{"compound": "MoZn7", "space_group": "Fm-3m", "method": "rev-vdW-DF2", "highest phonon wavenumber, LO-TO splitting not included [cm^-1]": 227, "zero-point energy [eV/atom]": 0.025, "molar vibrational entropy at 298 K (per mole of formula units) [J/(mol K)]": 304.8}